First-principles data

- surface reaction N2O(ad) → NO(ad) + N(ad) on ethylbenzene-modified Ru(0001) (1.3 molecules nm⁻²), 1.59 nm² cell, PhEt: ethylbenzene: rev-vdW-DF2 (remark: not checked against measurements) reaction energy for separately adsorbed reactants and products -2.06 eV
- clean Mo(110), reaction Si(nPr)(OMe)3 → SiC5H13O2* + CH2O* + H* (in which further bonds part too; Si(nPr)(OMe)3 = trimethoxy(propyl)silane), 1.12 nm² cell: r2SCAN+rVV10 (remark: not checked against measurements; other bonds change too) E(adsorbed products) − E(separated reactants), with the surface annealed -3.41 eV